First-principles data

orthorhombic Ru<sub>2</sub>Co<sub>3</sub>Rh in No. 25
functional: MACE-MPA-0 (machine-learned potential)
atomic volume: 12.7 Å3/atom